Calculated properties

Crystal  Space group  System  Method  Remark  Pressure coefficient of the transition level's height above the valence band (+2/+1) [meV/GPa]  Pressure coefficient of the transition level's depth below the conduction band (+2/+1) [meV/GPa]
alpha-quartz SiO2  P3221  Mg on Si's site next to N on O's site, in its lowest form at each charge  r²SCAN  depends on the cell's size; not checked against measurements  -103  196